Calculated properties

[hybrid DFT (HSE06)] hexagonal La2O3 in P-3m1, F on O's site next to Ge on La's site, charge +1, spin 1/2, on the O site with 6 La at a mean 2.73 Å, about Cs symmetry, nucleus: La with 7 O at 2.34 to 2.69 Å, 3.47 Å from the atom with the most spin, mean of 2 alike (remark: this charge is never the stable one; the isotropic part lacks core polarization): isotropic ¹³⁹La hyperfine coupling a = 15.8 MHz, axial ¹³⁹La hyperfine coupling b (A∥ = a + 2b) = 0.72 MHz
[PBEsol on HSE06 geometries] monoclinic HfO2 in P21/c, C on O's site next to La on Hf's site, charge -2, spin 1/2, on the O site with 4 Hf at a mean 2.20 Å, about C1 symmetry, nucleus: La with 6 O at 2.25 to 2.46 Å and 1 C at 2.37 Å, part of the defect, 2.37 Å from the atom with the most spin (remark: the isotropic part lacks core polarization): isotropic ¹³⁹La hyperfine coupling a = 269 MHz, axial ¹³⁹La hyperfine coupling b (A∥ = a + 2b) = 76.7 MHz